Calculated properties

When In1 O1 Y3 in P6_3/mmc is calculated with r2SCAN meta-GGA, the CIELAB lightness L* is 72, the a* (CIELAB colour) is -1, the CIELAB b* is 3 and the chroma (C*ab) is 3.

When In1 Mg3 Ni1 in C2/m is calculated with r2SCAN meta-GGA, the CIELAB lightness L* is 86, the a* (CIELAB colour) is 0.00, the CIELAB b* is -1 and the chroma (C*ab) is 1.

We ran r²SCAN+rVV10 on Y3ZnC3 in Pmma and found that its CIELAB lightness L* is 65, its a* (CIELAB colour) is 7, its CIELAB b* is 3 and its chroma (C*ab) is 8.

We ran r2SCAN meta-GGA on Au1 Nb1 Pt1 Ta1 in P4mm and found that its CIELAB lightness L* is 78, its a* (CIELAB colour) is -3, its CIELAB b* is 3 and its chroma (C*ab) is 4.

When In1 Mg3 Sn4 Sr2 in P-4m2 is calculated with r2SCAN meta-GGA, the CIELAB lightness L* is 78, the a* (CIELAB colour) is 2, the CIELAB b* is -8 and the chroma (C*ab) is 8.

We ran r2SCAN meta-GGA on B2 Pd3 Pt3 in Cmcm and found that its CIELAB lightness L* is 78, its a* (CIELAB colour) is 2, its CIELAB b* is 3 and its chroma (C*ab) is 3.

We ran r2SCAN meta-GGA on Ca1 Ge3 La2 Pt4 in P-4m2 and found that its CIELAB lightness L* is 70, its a* (CIELAB colour) is 5, its CIELAB b* is -3 and its chroma (C*ab) is 5.

When Hf2 Te3 in R-3 is calculated with r²SCAN+rVV10, the CIELAB lightness L* is 66, the a* (CIELAB colour) is -3, the CIELAB b* is 3 and the chroma (C*ab) is 4.

When epsilon-HfH2 is calculated with r2SCAN meta-GGA, the CIELAB lightness L* is 76, the a* (CIELAB colour) is 0.00, the CIELAB b* is 3 and the chroma (C*ab) is 3.

When TbNi4Si in Cmmm is calculated with r2SCAN meta-GGA, the CIELAB lightness L* is 82, the a* (CIELAB colour) is 0.00, the CIELAB b* is 6 and the chroma (C*ab) is 6.

When Tl2Sn3Te4 in C2/m is calculated with r²SCAN+rVV10, the CIELAB lightness L* is 82, the a* (CIELAB colour) is 1, the CIELAB b* is -2 and the chroma (C*ab) is 3.

We ran r2SCAN meta-GGA on Hf1 Mg1 Pt1 Ru1 in F-43m and found that its CIELAB lightness L* is 73, its a* (CIELAB colour) is 4, its CIELAB b* is 6 and its chroma (C*ab) is 7.

When As2 Eu1 Zr1 in R-3m is calculated with r2SCAN meta-GGA, the CIELAB lightness L* is 70, the a* (CIELAB colour) is -3, the CIELAB b* is 8 and the chroma (C*ab) is 8.

When Mg54Ag17 in Immm is calculated with r2SCAN meta-GGA, the CIELAB lightness L* is 93, the a* (CIELAB colour) is 0.00, the CIELAB b* is -1 and the chroma (C*ab) is 1.

When Mn1 Ru2 Ta1 in P4/mmm is calculated with r2SCAN meta-GGA, the CIELAB lightness L* is 79, the a* (CIELAB colour) is 0.00, the CIELAB b* is -4 and the chroma (C*ab) is 4.

When N8 Sc5 Zr3 in R-3m is calculated with r2SCAN meta-GGA, the CIELAB lightness L* is 47, the a* (CIELAB colour) is 68, the CIELAB b* is 1 and the chroma (C*ab) is 68.

When Yb2Ni3B6 in Cmmm is calculated with r2SCAN meta-GGA, the CIELAB lightness L* is 80, the a* (CIELAB colour) is 2, the CIELAB b* is 4 and the chroma (C*ab) is 5.

When Rh2SnBi in Pmc21 is calculated with r2SCAN meta-GGA, the CIELAB lightness L* is 78, the a* (CIELAB colour) is 1, the CIELAB b* is 4 and the chroma (C*ab) is 4.

When ordered IrSn0.75Si0.25 in Pm is calculated with r2SCAN meta-GGA, the CIELAB lightness L* is 76, the a* (CIELAB colour) is 1, the CIELAB b* is 3 and the chroma (C*ab) is 3.

When Ca1 Cu9 Mg2 in P6_3/mmc is calculated with r2SCAN meta-GGA, the CIELAB lightness L* is 87, the a* (CIELAB colour) is 3, the CIELAB b* is 7 and the chroma (C*ab) is 7.

We ran r2SCAN meta-GGA on BaAg3Cd2 in P6/mmm and found that its CIELAB lightness L* is 86, its a* (CIELAB colour) is 3, its CIELAB b* is 5 and its chroma (C*ab) is 6.

We ran r2SCAN meta-GGA on Au1 Pt1 Sb1 in C2/m and found that its CIELAB lightness L* is 85, its a* (CIELAB colour) is 0.00, its CIELAB b* is 5 and its chroma (C*ab) is 5.

When Pd9 Sb2 Sn1 in P4/mmm is calculated with r2SCAN meta-GGA, the CIELAB lightness L* is 85, the a* (CIELAB colour) is 1, the CIELAB b* is 3 and the chroma (C*ab) is 3.

When Ca1 Hg1 Li1 in Cmcm is calculated with r2SCAN meta-GGA, the CIELAB lightness L* is 90, the a* (CIELAB colour) is -1, the CIELAB b* is 0.00 and the chroma (C*ab) is 1.